Simulation summary

elementary step IrO(acac)* → IrO* + acac* over the Ir(211) slab, acac: acetylacetonate by optB88-vdW//rev-vdW-DF2 (remark: the same calculation in rev-vdW-DF2 missed its lab check; the barrier may be too low, as DFT didn't follow the whole path) -> activation barrier relative to the adsorbed reactant 0.51 eV
reaction Rh(CH3CH(CH2)CH3)F3* → Rh(CH3CH(CH2)CH3)F2* + F* on Al/Rh-terminated RhAl(110) by r²SCAN+rVV10//rev-vdW-DF2 (remark: the same calculation in rev-vdW-DF2 missed its lab check) -> activation barrier relative to the adsorbed reactant 0.43 eV
the reaction O2* → 2 O* on Ru(0001) precovered with 1.3 (Cp) per nm², 1.59 nm² cell by rev-vdW-DF2 (remark: this method missed its lab check on clean surfaces' barriers; an adsorbed state may be short-lived; it may split as it lands) -> activation barrier relative to the adsorbed reactant 0.01 eV
SiI2N(C(CH3)(NCH3))(CH3)* → Me-amd* + SiI2* on Ni-terminated δ-Ni2Si(100) (b < a < c), Me-amd: N,N'-dimethylacetamidinate by r²SCAN+rVV10//rev-vdW-DF2 (remark: the same calculation in rev-vdW-DF2 missed its lab check; the barrier may be too low, as DFT didn't follow the whole path) -> activation barrier relative to the adsorbed reactant 0.26 eV
loss of one Cl atom from adsorbed HfHNCl to the Hf/N-terminated HfN(100) surface, leaving HfHN* and Cl* by optB88-vdW//rev-vdW-DF2 (remark: the same calculation in rev-vdW-DF2 missed its lab check; the program warned about an electronic state) -> activation barrier relative to the adsorbed reactant 0.80 eV
reaction SiCl2CH2CHCH2* → CH2CHCH2* + SiCl2* on Si-terminated PtSi(011) (axes b < a < c) by RPBE//rev-vdW-DF2 -> activation barrier relative to the adsorbed reactant 0.95 eV
decomposition of surface-bound MoO2Cl2 to surface-bound MoO2Cl and Cl on Mo(110) with 7.1 coadsorbed CH3 per nm², lateral cell area: 1.12 nm² by optB88-vdW//rev-vdW-DF2 (remark: the same calculation in rev-vdW-DF2 missed its lab check on clean surfaces' barriers; the layer rearranges into a higher form than its reference, and a lower one may exist) -> activation barrier relative to the adsorbed reactant 0.31 eV, ETS − E(gas-phase reactant) -2.46 eV, TS energy shift, covered minus clean surface, gas-referenced 2.01 eV
cyclo[CH2CHCHCHCHCH]* → C6H6* + H* on Co(0001) by r²SCAN+rVV10//rev-vdW-DF2 (remark: the same calculation in rev-vdW-DF2 missed its lab check) -> activation barrier relative to the adsorbed reactant 0.49 eV
dissociation of adsorbed SiHI into SiI* and H* on Si-terminated NiSi2(111) by r²SCAN+rVV10//rev-vdW-DF2 (remark: the same calculation in rev-vdW-DF2 missed its lab check) -> activation barrier relative to the adsorbed reactant 0.33 eV
Mo(NH3)F2* rearrangement to Mo(NH2)(HF)F* over Mo/N-terminated β-Mo2N(001) by optB88-vdW//rev-vdW-DF2 (remark: the same calculation in rev-vdW-DF2 missed its lab check) -> activation barrier relative to the adsorbed reactant 1.10 eV
reaction Al(CH3CH(CH2)CH3)2(Cp)* → Al(CH3CH(CH2)CH3)(Cp)* + CH3CH(CH2)CH3* on Al-terminated Al3Ti(110) by optB88-vdW//rev-vdW-DF2 (remark: the same calculation in rev-vdW-DF2 missed its lab check; the path may rise further; only an estimate, as no saddle converged) -> activation barrier relative to the adsorbed reactant 0.75 eV, ETS − E(gas-phase reactant) -0.25 eV
surface reaction Pt(CH2CHCH2)_ads → Pt(CH2CHCH)_ads + H_ads on single-crystal Pt(111) by rev-vdW-DF2 (remark: this method missed its lab check; the barrier may be too low, as DFT didn't follow the whole path) -> activation barrier relative to the adsorbed reactant 0.68 eV
the reaction Al(N(CH3)2)3Cl* → Al(N(CH3)2)3* + Cl* on Al-terminated γ-TiAl(110) by optB88-vdW//rev-vdW-DF2 (remark: the same calculation in rev-vdW-DF2 missed its lab check) -> activation barrier relative to the adsorbed reactant 0.98 eV
surface reaction WO2Br_ads → WOBr_ads + O_ads on single-crystal W(110) by r²SCAN+rVV10//rev-vdW-DF2 (remark: the same calculation in rev-vdW-DF2 missed its lab check) -> activation barrier relative to the adsorbed reactant 0.13 eV
fragmentation of surface-bound Al(CH3CH(CH2)CH3)3Br into Al(CH3CH(CH2)CH3)2Br and CH3CH(CH2)CH3 adsorbates on the aluminum-terminated (110) face of Al3Ta by RPBE//rev-vdW-DF2 (remark: only an estimate, as no saddle converged) -> activation barrier relative to the adsorbed reactant 0.52 eV
the reaction C2H6* → C2H5* + H* on Rh(211) by r²SCAN+rVV10//rev-vdW-DF2 (remark: the same calculation in rev-vdW-DF2 missed its lab check; the slab's lower magnetic state isn't used) -> activation barrier relative to the adsorbed reactant 0.46 eV, ETS − E(gas-phase reactant) -0.09 eV
loss of one H atom from adsorbed C2H5 to the Al/Ir-terminated IrAl(110) surface, leaving C2H4* and H* by optB88-vdW//rev-vdW-DF2 (remark: the same calculation in rev-vdW-DF2 missed its lab check) -> activation barrier relative to the adsorbed reactant 0.68 eV
reaction TiCp(NH)Cl2* → TiCpCl2* + NH* on N/Ti-terminated TiN(100) by rev-vdW-DF2 (remark: this method missed its lab check; a lower path, on which other bonds change too, may exist; a much lower path may exist) -> activation barrier relative to the adsorbed reactant 1.84 eV
the reaction CHCHCHCHCHCH* → CHCHCHCHCHC* + H* on Ni(111) by rev-vdW-DF2 (remark: this method missed its lab check) -> activation barrier relative to the adsorbed reactant 0.60 eV
dissociation of adsorbed CH3C(CH3)NCCH3 into CH3C(CH2)NCCH3* and H* on Si-terminated CoSi2(111) by optB88-vdW//rev-vdW-DF2 (remark: the same calculation in rev-vdW-DF2 missed its lab check) -> activation barrier relative to the adsorbed reactant 0.93 eV
the reaction cyclo[CH(SiH)CHCHCHCH]* → (Cp)* + SiH* on Si-terminated MnP-type RhSi(011) (axes b < a < c) by RPBE//rev-vdW-DF2 -> activation barrier relative to the adsorbed reactant 0.58 eV
scission of chemisorbed SiH3I into adsorbed SiH2I and adsorbed H on CsCl-type RuSi(110) with Ru/Si termination by r²SCAN+rVV10//rev-vdW-DF2 (remark: the same calculation in rev-vdW-DF2 missed its lab check; a pose with a barely broken bond is lower; it probably has a faster way to split) -> activation barrier relative to the adsorbed reactant 0.39 eV
dissociation of adsorbed CH2CCHCCH into CHCCHCCH* and H* on Al-terminated RuAl(100) by RPBE//rev-vdW-DF2 -> activation barrier relative to the adsorbed reactant 1.06 eV, ETS − E(gas-phase reactant) -0.72 eV
reaction Al(dmap)Cl2* → Al(dmap)Cl* + Cl* on Al/Ni-terminated NiAl(110), dmap: 1-dimethylamino-2-propoxide by rev-vdW-DF2 (remark: this method missed its lab check; an adsorbate has partly split; the saddle has no imaginary mode on a rigid slab; the top lies below the separated reactants or products) -> activation barrier relative to the adsorbed reactant 0.04 eV